First-principles data

* a-SiO2 slab with 4.1 surface OH per nm², (1,3-cyclohexadiene)(p-cymene)ruthenium adsorbed on a full inhibitor layer of bis(dimethylamino)dimethylsilane (bound by SiMe2(NMe2)2 + H* → SiC4H12N* + C2H7N; 2.1 per nm²), A = 1.45 nm² per cell: transition-state theory on r²SCAN+rVV10 (remark: not checked against measurements; one patch of a glass that a learned potential made; the slab has a lower form; with estimated vibrations) molecular desorption activation energy from the local Arrhenius slope at 250 °C 0.72 eV, log10 A (s⁻¹), molecular desorption, 250 °C 18.9, decadic logarithm of the molecular desorption rate constant in s⁻¹ at 150 °C 10.4, decadic logarithm of the molecular desorption rate constant in s⁻¹ at 250 °C 12.0, decadic logarithm of the molecular desorption rate constant in s⁻¹ at 350 °C 13.1
* β-Si3N4(0001) with 6.0 OH/nm² and 6.0 NH/nm², (dimethylamino)trimethylsilane adsorbed, A = 1.50 nm² per cell: transition-state theory on optB88-vdW//r²SCAN+rVV10 (remark: not checked against measurements; the slab has a lower form) molecular desorption activation energy from the local Arrhenius slope at 250 °C 1.02 eV, decadic logarithm of the molecular desorption rate constant in s⁻¹ at 150 °C 5.5, decadic logarithm of the molecular desorption rate constant in s⁻¹ at 250 °C 7.9, decadic logarithm of the molecular desorption rate constant in s⁻¹ at 350 °C 9.4, decadic logarithm of the molecular desorption rate constant in s⁻¹ at 450 °C 10.5
* a-HfO2 slab with 6.7 surface OH per nm², (dimethylamino)trimethylsilane adsorbed, A = 1.19 nm² per cell: transition-state theory on ωB97M-V//r²SCAN+rVV10 (remark: not checked against measurements; one patch of a glass that a learned potential made) molecular desorption activation energy from the local Arrhenius slope at 250 °C 1.18 eV, decadic logarithm of the molecular desorption rate constant in s⁻¹ at 150 °C 5.3, decadic logarithm of the molecular desorption rate constant in s⁻¹ at 250 °C 8.0, decadic logarithm of the molecular desorption rate constant in s⁻¹ at 350 °C 9.8, decadic logarithm of the molecular desorption rate constant in s⁻¹ at 450 °C 11.1
* Cu(100) (clean surface), butanethiol adsorbed, A = 1.01 nm² per cell: transition-state theory on optB88-vdW//r²SCAN+rVV10 (remark: not checked against measurements) molecular desorption activation energy from the local Arrhenius slope at 250 °C 1.01 eV, decadic logarithm of the molecular desorption rate constant in s⁻¹ at 150 °C 5.2, decadic logarithm of the molecular desorption rate constant in s⁻¹ at 250 °C 7.5, decadic logarithm of the molecular desorption rate constant in s⁻¹ at 350 °C 9.1, decadic logarithm of the molecular desorption rate constant in s⁻¹ at 450 °C 10.2
* bare Ru(0001), (1,3-cyclohexadiene)(p-cymene)ruthenium adsorbed on a full inhibitor layer of butanethiol (bound by BuSH → C4H9S* + ½ H2; 5.7 per nm²), less one molecule per cell,, 1.57 nm² cell: transition-state theory on r²SCAN+rVV10 (remark: not checked against measurements; with estimated vibrations) molecular desorption activation energy from the local Arrhenius slope at 250 °C 0.67 eV, log10 A (s⁻¹), molecular desorption, 250 °C 18.9, decadic logarithm of the molecular desorption rate constant in s⁻¹ at 150 °C 10.9, decadic logarithm of the molecular desorption rate constant in s⁻¹ at 250 °C 12.4
* TiN(111), with a full layer of F in the places of the next N, bis(cyclopentadienyl)ruthenium adsorbed, 0.93 nm² cell: transition-state theory on optB88-vdW//r²SCAN+rVV10 (remark: not checked against measurements) molecular desorption activation energy from the local Arrhenius slope at 250 °C 0.47 eV, decadic logarithm of the molecular desorption rate constant in s⁻¹ at 150 °C 10.4, decadic logarithm of the molecular desorption rate constant in s⁻¹ at 250 °C 11.5, decadic logarithm of the molecular desorption rate constant in s⁻¹ at 350 °C 12.2, decadic logarithm of the molecular desorption rate constant in s⁻¹ at 450 °C 12.7
* W(110) (clean surface), bis(ethylbenzene)molybdenum adsorbed on a full inhibitor layer of trimethoxy(propyl)silane (bound by Si(nPr)(OMe)3 → SiC5H13O2* + CH2O* + ½ H2; 2.0 per nm²), less one molecule per cell,, A = 1.48 nm² per cell: transition-state theory on r²SCAN+rVV10 (remark: not checked against measurements; the reference layer relaxed to a lower form; with estimated vibrations) molecular desorption activation energy from the local Arrhenius slope at 250 °C 1.99 eV, log10 A (s⁻¹), molecular desorption, 250 °C 19.9, decadic logarithm of the molecular desorption rate constant in s⁻¹ at 150 °C -3.9, decadic logarithm of the molecular desorption rate constant in s⁻¹ at 250 °C 0.7, decadic logarithm of the molecular desorption rate constant in s⁻¹ at 350 °C 3.8
* amorphous Al2O3 with 7.2 OH per nm², bis(ethylbenzene)molybdenum adsorbed on a full inhibitor layer of aniline (bound by aniline + OH* → C6H6N* + H2O; 4.5 per nm²), less one molecule per cell,, 1.11 nm² cell: transition-state theory on HSE06-D3(BJ)//r²SCAN+rVV10 (remark: not checked against measurements; one patch of a glass that a learned potential made; the slab has a lower form; with estimated vibrations) molecular desorption activation energy from the local Arrhenius slope at 250 °C 0.86 eV, decadic logarithm of the molecular desorption rate constant in s⁻¹ at 150 °C 8.2, decadic logarithm of the molecular desorption rate constant in s⁻¹ at 250 °C 10.2, decadic logarithm of the molecular desorption rate constant in s⁻¹ at 350 °C 11.5
* Mo(110) (clean surface), benzaldehyde adsorbed, A = 1.12 nm² per cell: transition-state theory on r²SCAN+rVV10 molecular desorption activation energy from the local Arrhenius slope at 250 °C 4.74 eV, log10 A (s⁻¹), molecular desorption, 250 °C 19.7, decadic logarithm of the molecular desorption rate constant in s⁻¹ at 150 °C -36.7, decadic logarithm of the molecular desorption rate constant in s⁻¹ at 250 °C -25.9, decadic logarithm of the molecular desorption rate constant in s⁻¹ at 350 °C -18.6, decadic logarithm of the molecular desorption rate constant in s⁻¹ at 450 °C -13.3
* native copper oxide modeled as Cu2O(100) with 5.6 bridging OH nm⁻², MoCl5 adsorbed, A = 1.43 nm² per cell: transition-state theory on r²SCAN+rVV10 (remark: not checked against measurements; an electron probably moves on adsorption; includes a rearrangement of the surface) molecular desorption activation energy from the local Arrhenius slope at 250 °C 2.78 eV, log10 A (s⁻¹), molecular desorption, 250 °C 17.5, decadic logarithm of the molecular desorption rate constant in s⁻¹ at 150 °C -15.6, decadic logarithm of the molecular desorption rate constant in s⁻¹ at 250 °C -9.3, decadic logarithm of the molecular desorption rate constant in s⁻¹ at 350 °C -5.0, decadic logarithm of the molecular desorption rate constant in s⁻¹ at 450 °C -1.9